Si(111), with one H on each top Si atom, etch step (*Si)SiHF2 → *SiF + SiHF(g) (SiHF leaving), 1.15 nm² cell by r2SCAN+rVV10 (remark: this method missed its lab check on barriers; the products lie above the transition state; the saddle covers only part of the step; the saddle may be that of another motion) → reaction barrier 2.53 eV, effective barrier including desorption, defined as the largest rise from any state to a later state 2.95 eV
α-cristobalite SiO2(101) surface with 4.9 single silanols/nm², etch step (*O)3Si(SH) + H2O(g) → (*O)2Si(OH)(SH) + *OH (H2O breaking the Si-O back bond), periodic slab with a lateral area of 1.63 nm² by RPBE//r2SCAN+rVV10 (remark: r2SCAN+rVV10 missed its lab check on barriers) → ΔE‡ relative to the adsorbed reactants 1.97 eV, transition-state energy relative to the separated reactants 1.67 eV, reverse barrier height 0.02 eV
amorphous Si3N4 surface with 4.3 NH2 nm⁻² and 4.3 NH nm⁻², reaction N-H* + MoCl5 → N-MoCl4* + HCl at a full inhibitor layer of 2,2,6,6-tetramethyl-3,5-heptanedione (enol) (bound by Hthd + NH2* → C11H19O2* + NH3; 1.7 per nm²), lateral cell area: 1.16 nm² by optB88-vdW//r2SCAN+rVV10 (remark: not checked against measurements; a higher saddle may lie on the way; from a constrained structure, not a true saddle; its edge-sharing tetrahedra may be unusually reactive; its electronic state is in doubt; one patch of a glass that a learned potential made; the slab has a lower form) → transition-state energy relative to the adsorbed state 1.90 eV